{"formula": "gas-phase reaction [SnCl2]2 → 2 SnCl2", "xc": "ωB97M-V//PBE0-D3(BJ)", "dissociation enthalpy at 298 K [kJ mol⁻¹]": 108.9, "reaction free energy at 298 K and 1 bar [kJ mol⁻¹]": 59, "reaction free energy at 500 K and 1 bar [kJ mol⁻¹]": 23, "reaction free energy at 700 K and 1 bar [kJ mol⁻¹]": -13}
{"formula": "gas-phase reaction [GaMe2Br]2 → 2 GaMe2Br", "xc": "ωB97M-V//PBE0-D3(BJ)", "dissociation enthalpy at 298 K [kJ mol⁻¹]": 100.0, "reaction free energy at 298 K and 1 bar [kJ mol⁻¹]": 45, "reaction free energy at 500 K and 1 bar [kJ mol⁻¹]": 6, "reaction free energy at 700 K and 1 bar [kJ mol⁻¹]": -31}
{"formula": "gas-phase reaction [ZnCl(OiPr)]2 → 2 ZnCl(OiPr)", "xc": "PBE0-D3(BJ)", "remark": "not checked against measurements", "dissociation enthalpy at 298 K [kJ mol⁻¹]": 184.8, "molar reaction entropy Δ_rS_m at 298 K and 1 bar [J/(mol K)]": 177}
{"formula": "gas-phase reaction [CaI2]2 → 2 CaI2", "xc": "ωB97M(2)//PBE0-D3(BJ)", "remark": "not checked against measurements", "dissociation enthalpy at 298 K [kJ mol⁻¹]": 194.8}
{"formula": "gas-phase reaction [GaCl2(OMe)]2 → 2 GaCl2(OMe)", "xc": "ωB97M(2)//PBE0-D3(BJ)", "remark": "not checked against measurements", "dissociation enthalpy at 298 K [kJ mol⁻¹]": 225.3}
{"formula": "gas-phase reaction [InH2F]2 → 2 InH2F", "xc": "PBE0-D3(BJ)", "remark": "not checked against measurements", "dissociation enthalpy at 298 K [kJ mol⁻¹]": 182.9, "molar reaction entropy Δ_rS_m at 298 K and 1 bar [J/(mol K)]": 170}
{"formula": "gas-phase reaction [Ga(SH)3]2 → 2 Ga(SH)3", "xc": "ωB97M(2)//PBE0-D3(BJ)", "remark": "not checked against measurements", "dissociation enthalpy at 298 K [kJ mol⁻¹]": 90.6}
{"formula": "gas-phase reaction [ZrBr4]2 → 2 ZrBr4", "xc": "PBE0-D3(BJ)", "remark": "not checked against measurements", "dissociation enthalpy at 298 K [kJ mol⁻¹]": 34.6, "molar reaction entropy Δ_rS_m at 298 K and 1 bar [J/(mol K)]": 151}
{"formula": "the gas-phase reaction [In(NEt2)]2 → 2 In(NEt2)", "xc": "PBE0-D3(BJ)", "remark": "not checked against measurements", "dissociation enthalpy at 298 K [kJ mol⁻¹]": 99.8, "molar reaction entropy Δ_rS_m at 298 K and 1 bar [J/(mol K)]": 174}
{"formula": "the gas-phase reaction [La(OtBu)3]2 → 2 La(OtBu)3", "xc": "ωB97M-V//PBE0-D3(BJ)", "remark": "not checked against measurements", "dissociation enthalpy at 298 K [kJ mol⁻¹]": 245.3, "reaction free energy at 298 K and 1 bar [kJ mol⁻¹]": 186, "reaction free energy at 500 K and 1 bar [kJ mol⁻¹]": 142, "reaction free energy at 700 K and 1 bar [kJ mol⁻¹]": 98}
{"formula": "the gas-phase reaction Mo2O2Cl8 → 2 MoOCl4", "xc": "CCSD(T)//PBE0-D3(BJ)", "remark": "not checked against measurements", "enthalpy of dissociation at 298 K [kJ mol⁻¹]": 42.6}
{"formula": "gas-phase reaction [Y(SMe)3]2 → 2 Y(SMe)3", "xc": "r2SCAN-D4//PBE0-D3(BJ)", "remark": "not checked against measurements", "dissociation enthalpy at 298 K [kJ mol⁻¹]": 292.6}
{"formula": "gas-phase reaction [Sn(OH)2]2 → 2 Sn(OH)2", "xc": "PBE0-D3(BJ)", "remark": "not checked against measurements", "dissociation enthalpy at 298 K [kJ mol⁻¹]": 146.7, "molar reaction entropy Δ_rS_m at 298 K and 1 bar [J/(mol K)]": 175}
{"formula": "gas-phase reaction [HfBr4]2 → 2 HfBr4", "xc": "ωB97M(2)//PBE0-D3(BJ)", "remark": "not checked against measurements", "dissociation enthalpy at 298 K [kJ mol⁻¹]": 32.8}
{"formula": "gas-phase reaction [ZrMe4]2 → 2 ZrMe4", "xc": "PBE0-D3(BJ)", "remark": "not checked against measurements", "dissociation enthalpy at 298 K [kJ mol⁻¹]": 41.2, "molar reaction entropy Δ_rS_m at 298 K and 1 bar [J/(mol K)]": 196}
{"formula": "gas-phase reaction Hf2F8 → 2 HfF4", "xc": "ωB97M(2)//PBE0-D3(BJ)", "remark": "not checked against measurements", "enthalpy of dissociation at 298 K [kJ mol⁻¹]": 103.6}